ZnZr$_4$N$_3$ [P6$_3$/mmc]; r²SCAN; density of states within about 0.4 eV of the Fermi level: 0.381 states/eV per atom
Co3Cu2 [Cm], neutral Co vacancy (site 6 of 6), 30-atom cell; r²SCAN; density of states within about 0.4 eV of the Fermi level: 0.728 states/eV per atom; spin polarisation near the Fermi level: -62.16 %; net spin moment of the cell: 31.9 μB; largest spin moment on one atom: 1.997 μB
ilmenite-type ZnGeO$_3$, substitutional Fe on the Ge site, 1 of 8 replaced; HSE06; net spin moment of the cell: 4 μB; largest spin moment on one atom: 3.695 μB
AgLaSrSTe$_2$ [Cmcm], (010) surface plane, 14.4 Å slab; BEEF-vdW; ionization potential: 4.12 eV
NiFe$_4$Mn [Amm2], (010) surface plane, 7.1 Å slab; r²SCAN; magnetic moment: 2.74 μB/atom
YPS [Pnma]; DD-r²SCANH; calculated widest gap near the Fermi level: 0.926 eV; calculated gap between filled and empty levels: 0.926 eV
Sn$_2$Ge$_9$Si$_5$ [Cm], substitutional Ga on the Ge site (site 2 of 9), 1 of 27 replaced; r²SCAN; density of states within about 0.4 eV of the Fermi level: 0.064 states/eV per atom
Sn$_2$Zn$_2$P$_3$Sb [C2], neutral P vacancy (site 1 of 2), 32-atom simulation cell; HSE06; calculated widest gap near the Fermi level: 0.629 eV; calculated gap between filled and empty levels: 0.000 eV
Hf3Rh2PdAl3 [P-62m], (10-10) surface, 18.5 Å film; r²SCAN+SOC; density of states within about 0.2 eV of the Fermi level: 0.588 states/eV per atom
NiCu$_3$Te$_2$Se$_2$ [Cmm2]; HSE06; highest zone-centre vibration of the computed cell: 247.7 cm⁻¹
FeNaCs$_2$Cl$_6$ [I4/mmm], substitutional S on the Cl site, 1 of 18 replaced; AM05; net spin moment of the cell: 14 μB; largest spin moment on one atom: 3.913 μB
Ga$_2$VNb$_3$C$_2$ [P3m1], (11$\bar{2}$0) surface plane, 4.6 Å slab; HSE06 (remark: doubtful: it includes the strain energy of another functional's geometry); surface energy: 2.49 J/m2
AlZr$_4$ [I4/m], (110) surface plane, 5.0 Å slab; MACE-MPA-0 (machine-learned potential); surface energy: 1.76 J/m2
In2Ga3AlAs6 [P2], Mg substituting for Ga (site 1 of 2), 1 in 6; r²SCAN; lattice constant a: 5.800 Å; lattice constant b: 5.809 Å; lattice constant c: 9.328 Å; mean distance from the doped site to its 4 nearest neighbours: 2.578 Å; change in volume per atom: 1.273 %
WMoTa$_2$S$_8$ [Pmm2]; HSE06+D3(BJ); density of states within about 0.4 eV of the Fermi level: 0.299 states/eV per atom; shear modulus (Hill average): 47.09 GPa; Young's modulus (Hill average): 116.1 GPa; highest zone-centre vibration of the computed cell: 445.1 cm⁻¹; energy of mixing from TaMoS4 and TaWS4 in the Pmma structure: -0.039 meV/atom; Poisson's ratio (Hill average): 0.232
ZnPd$_5$P [P4/mmm], substitutional Cl on the P site, 1 of 4 replaced; r²SCAN; lattice constant a: 3.916 Å; lattice constant c: 6.813 Å; mean distance from the doped site to its 8 nearest neighbours: 2.500 Å; change in volume per atom: 1.393 %
Mo$_5$VNb$_2$ [I4/mmm]; r²SCAN; formation energy: -0.10 eV/atom
Sr2Ta2O7 [C2/m], (110) surface, 11.2 Å film; HSE06; ionization potential: 7.04 eV
Al$_5$Rh$_4$Nb [P4/mmm], (110) surface plane, 8.3 Å slab; HISS; calculated band gap: 0.00 eV
Sn$_2$Cu$_2$AgNi$_3$ [P$\bar{4}$m2], neutral Cu on the Sn site, 32-atom simulation cell; r²SCAN; mean outward shift of the defect site's first shell of neighbours: -0.070 Å; largest shift of a host atom: 0.152 Å
SnIn$_2$CuAu$_2$ [P$\bar{4}$m2], substitutional Pb on the In site (4-fold site), 1 of 8 replaced; HSE06; density of states within about 0.4 eV of the Fermi level: 0.319 states/eV per atom
Ga$_3$InZn$_4$La$_2$ [P$\bar{4}$m2], neutral N interstitial, 30-atom simulation cell; r²SCAN; density of states within about 0.4 eV of the Fermi level: 0.293 states/eV per atom
Si$_5$Ge$_2$Sn$_3$ [Imm2], substitutional As on the Ge site (next to 4 Sn), 1 of 6 replaced; vdW-DF2; calculated widest gap near the Fermi level: 0.206 eV; calculated gap between filled and empty levels: 0.000 eV
MgCdHg3Te5 [Imm2], (010) surface, 4.6 Å film; r²SCAN; surface energy: 0.18 J/m2